Calculated properties

Crystal	Symmetry	System	Functional	Remark	Result
zinc telluride (ZnTe)	-	substitutional W impurity at the Zn site, 1 out of 16	LDA	doubtful: it includes the strain energy of another functional's geometry	substitution energy 5.14 eV
La$_{2}$NiGa$_{6}$	Fm$\bar{3}$m	(111) surface, 5.1 Å slab	PBEsol	-	work function 3.24 eV
Ni$_{2}$CuIn$_{2}$	-	(11-20) film, ~8 Å thick, indexed on the ordered crystal's axes, outermost In replaced by Ag	r2SCAN	-	work function 4.38 eV
Mg$_{2}$VBr$_{6}$	C2/m	sheet, 1L	r2SCAN	-	net moment 0.33 μB per atom